- bare Cu(111), reaction [C2H3O2]* + Hf(NO3)4 → NO3* + [C2H3O2]Hf(NO3)3* at a full inhibitor layer of acetic acid (bound by AcOH → C2H3O2* + ½ H2; 6.7 per nm²), less one molecule per cell,, 1.48 nm² cell, gas at 10 Pa: transition-state theory on optB88-vdW//r2SCAN+rVV10 (remark: not checked against measurements; from a constrained structure, not a true saddle; the product can fall back, so it assumes a further step that takes 1 s; the top may be a constrained point on the way into the layer; with estimated vibrations) log10(net TOF / s⁻¹) at 150 °C, without competing reactions 2.2, log10(net TOF / s⁻¹) at 250 °C, without competing reactions -0.9, log10(net TOF / s⁻¹) at 350 °C, without competing reactions -3.0
- bare C54-phase TiSi2(001), reaction Hf(OtBu)4 → Hf(OtBu)3* + OtBu* (Hf(OtBu)4 = tetrakis(tert-butoxo)hafnium), 1.57 nm² slab cell, gas phase at 10 Pa: transition-state theory on optB88-vdW//r2SCAN+rVV10 (remark: r2SCAN+rVV10 missed its lab check on sticking probabilities; the product can fall back, so it assumes a further step that takes 1 s; the saddle may be that of another motion; the slab has a lower form) log10(net TOF / s⁻¹) at 150 °C, without competing reactions 1.3, log10(net TOF / s⁻¹) at 250 °C, without competing reactions 1.5, log10(net TOF / s⁻¹) at 350 °C, without competing reactions 1.6, log10(net TOF / s⁻¹) at 450 °C, without competing reactions 1.6
- clean TiN(100), reaction SiMe(NMe2)3 → C7H20N3Si* + H* (by C-H scission, on the surface's metal atoms; SiMe(NMe2)3 = tris(dimethylamino)(methyl)silane), 1.16 nm² slab cell, gas phase at 10 Pa: transition-state theory on optB88-vdW//r2SCAN+rVV10 (remark: r2SCAN+rVV10 missed its lab check on sticking probabilities; assumes that the H is carried off) log10(net TOF / s⁻¹) at 150 °C, without competing reactions -8.8, log10(net TOF / s⁻¹) at 250 °C, without competing reactions -8.0, log10(net TOF / s⁻¹) at 350 °C, without competing reactions -7.4, log10(net TOF / s⁻¹) at 450 °C, without competing reactions -7.0
- a-SiO2 (4.1 OH/nm²), reaction [C2H3O2]* + Mo(PhEt)2 → [C2H3O2]Mo(PhEt)* + PhEt (Mo(PhEt)2 = bis(ethylbenzene)molybdenum) at a full inhibitor layer of acetic acid (bound by AcOH + OH* → C2H3O2* + H2O; 3.4 per nm²), less one molecule per cell,, 1.45 nm² slab cell, gas phase at 10 Pa: transition-state theory on HSE06-D3(BJ)//r2SCAN+rVV10 (remark: not checked against measurements; a structure isn't fully relaxed; from a constrained structure, not a true saddle; one patch of a glass that a learned potential made; the constraint may raise the top; the products lie above the transition state; the separated products may be too high; the slab has a lower form; with estimated vibrations) log10(net TOF / s⁻¹) at 150 °C, without competing reactions -20.4, log10(net TOF / s⁻¹) at 250 °C, without competing reactions -16.2, log10(net TOF / s⁻¹) at 350 °C, without competing reactions -13.4
- clean Ru(0001) surface, reaction [C2F3O2]* + HfCl4 → Cl* + [C2F3O2]HfCl3* at a full inhibitor layer of CF3COOH (bound by CF3COOH → C2O2F3* + ½ H2; 6.3 per nm²), 1.57 nm² slab cell, gas phase at 10 Pa: transition-state theory on optB88-vdW//r2SCAN+rVV10 (remark: not checked against measurements; a higher saddle may lie on the way; from a constrained structure, not a true saddle; with estimated vibrations) log10(net TOF / s⁻¹) at 150 °C, without competing reactions -22.0, log10(net TOF / s⁻¹) at 250 °C, without competing reactions -18.0, log10(net TOF / s⁻¹) at 350 °C, without competing reactions -15.2
- clean Mo(110) surface, reaction [C2H5O]* + Hf(NMe2)4 → NMe2* + [C2H5O]Hf(NMe2)3 (Hf(NMe2)4 = tetrakis(dimethylamido)hafnium) at a full inhibitor layer of ethanol (bound by EtOH → C2H5O* + ½ H2; 5.9 per nm²), less one molecule per cell,, 1.54 nm² slab cell, gas phase at 10 Pa: transition-state theory on r2SCAN+rVV10 (remark: not checked against measurements; from a constrained structure, not a true saddle; the reference layer relaxed to a lower form; the separated products may be too high; the top may be a constrained point on the way into the layer; with estimated vibrations) log10(net TOF / s⁻¹) at 150 °C, without competing reactions -26.2, log10(net TOF / s⁻¹) at 250 °C, without competing reactions -22.4, log10(net TOF / s⁻¹) at 350 °C, without competing reactions -19.8
- a-Al2O3 (7.2 OH/nm²), reaction Hthd → thd* + H* (by O-H scission; Hthd = 2,2,6,6-tetramethyl-3,5-heptanedione (enol)), 2.22 nm² slab cell, gas phase at 10 Pa: transition-state theory on optB88-vdW//r2SCAN+rVV10 (remark: r2SCAN+rVV10 missed its lab check on sticking probabilities; one patch of a glass that a learned potential made; the product can fall back, so it assumes a further step that takes 1 s; the slab has a lower form; with estimated vibrations) log10(net TOF / s⁻¹) at 150 °C, without competing reactions -11.2, log10(net TOF / s⁻¹) at 250 °C, without competing reactions -9.7, log10(net TOF / s⁻¹) at 350 °C, without competing reactions -10.4, log10(net TOF / s⁻¹) at 450 °C, without competing reactions -11.2
- hydroxylated monoclinic ZrO2(-111), with 4.5 bridging OH per nm², carrying the product of Mo(CO)6 → Mo(CO)5* + CO, reaction Mo(CO)5* + H2 → Mo(CO)5(H2) (which leaves the surface), 1.33 nm² slab cell, gas phase at 10 Pa: transition-state theory on rev-vdW-DF2//r2SCAN+rVV10 (remark: not checked against measurements) log10(net TOF / s⁻¹) at 150 °C, without competing reactions -6.8, log10(net TOF / s⁻¹) at 250 °C, without competing reactions -4.9, log10(net TOF / s⁻¹) at 350 °C, without competing reactions -3.6, log10(net TOF / s⁻¹) at 450 °C, without competing reactions -2.6
- clean W(110) surface, reaction Mo(PhEt)2 → C16H19Mo* + H* (by C-H scission; Mo(PhEt)2 = bis(ethylbenzene)molybdenum) at a full inhibitor layer of butanethiol (bound by BuSH → C4H9* + S* + ½ H2; 2.7 per nm²), 1.48 nm² slab cell, gas phase at 10 Pa: transition-state theory on rev-vdW-DF2//r2SCAN+rVV10 (remark: not checked against measurements; a structure isn't fully relaxed; an unconfirmed saddle; assumes that the H is carried off; the inhibitors move aside, over an unknown barrier; with estimated vibrations) log10(net TOF / s⁻¹) at 150 °C, without competing reactions -6.9, log10(net TOF / s⁻¹) at 250 °C, without competing reactions -6.2, log10(net TOF / s⁻¹) at 350 °C, without competing reactions -5.6
- a-HfO2 (6.7 OH/nm²), reaction C3H9Si* + H2 → C3H10Si + H* at a full inhibitor layer of (dimethylamino)trimethylsilane (bound by SiMe3(NMe2) + H* → SiC3H9* + C2H7N; 2.5 per nm²), 1.19 nm² slab cell, gas phase at 10 Pa: transition-state theory on r2SCAN+rVV10 (remark: this method missed its lab check on layers' densities and losses; one patch of a glass that a learned potential made; with estimated vibrations) log10(net TOF / s⁻¹) at 150 °C, without competing reactions -26.2, log10(net TOF / s⁻¹) at 250 °C, without competing reactions -20.8, log10(net TOF / s⁻¹) at 350 °C, without competing reactions -17.1, log10(net TOF / s⁻¹) at 450 °C, without competing reactions -14.5
- amorphous Si3N4 with 4.3 NH2 and 4.3 NH per nm², reaction N-H* + Ru(acac)3 → N-Ru(acac)2* + Hacac (Ru(acac)3 = tris(acetylacetonato)ruthenium), 2.33 nm² cell, gas at 10 Pa: transition-state theory on optB88-vdW//r2SCAN+rVV10 (remark: r2SCAN+rVV10 missed its lab check on sticking probabilities; its edge-sharing tetrahedra may be unusually reactive; one patch of a glass that a learned potential made; the slab has a lower form) log10(net TOF / s⁻¹) at 150 °C, without competing reactions -6.4, log10(net TOF / s⁻¹) at 250 °C, without competing reactions -5.9, log10(net TOF / s⁻¹) at 350 °C, without competing reactions -5.6, log10(net TOF / s⁻¹) at 450 °C, without competing reactions -5.3
- Si(100)-(2×1):H with one H per dimer atom, reaction MoO2Br2 → MoO2Br* + Br* (opening one of the surface's Si-Si bonds), 1.18 nm² slab cell, gas phase at 10 Pa: transition-state theory on HSE06-D3(BJ)//r2SCAN+rVV10 (remark: r2SCAN+rVV10 missed its lab check on sticking probabilities; a lower path may exist; the product can fall back, so it assumes a further step that takes 1 s; with estimated vibrations) log10(net TOF / s⁻¹) at 150 °C, without competing reactions -15.1, log10(net TOF / s⁻¹) at 250 °C, without competing reactions -13.2, log10(net TOF / s⁻¹) at 350 °C, without competing reactions -13.2, log10(net TOF / s⁻¹) at 450 °C, without competing reactions -13.2